Computed values

At the GGA-PBEsol level, the band of the antisymmetric stretch of H bonded to two Si (one mode per cell) at the reacting site after the step SiH2Cl* → SiH* + HCl(g) (at two bonded surface atoms (Si-SiH2Cl and Si-H)) on Si(110) with adsorbed H covering the rest of the surface (cell area 1.3 nm²) (remark: the product may have lower forms) shows a harmonic wavenumber of 1555 cm-1.

According to r²SCAN+rVV10, the band of the Hf-Cl stretch of Cl bonded to Hf (mixed with the torsion of OH bonded to Si; one mode per cell) at the reacting site before the step O-H* + O-HfCl3* → (O)2HfCl2* + HCl (earlier: HfCl4 binds at O-H and loses Cl as HCl) on amorphous SiO₂ with 4.1 OH/nm² (cell area 1.5 nm²) (remark: such values missed their lab check in r2SCAN+rVV10; one small patch, and a learned potential made the glass; less sure, as it couples to atoms that were held) has a harmonic wavenumber of 393 cm-1.

According to GGA-PBEsol, the band of the bend of NH bonded to two Si (2 modes per cell) at the reacting site before the step N-H* + SiH2I2 → N-SiH2I* + HI on β-Si₃N₄(0001) with surface densities of 6.0 nm⁻² for NH₂ and 6.0 nm⁻² for NH (cell area 1.5 nm²) (remark: such values missed their lab check in r2SCAN+rVV10) has an intensity-weighted average harmonic wavenumber of 1183 cm-1.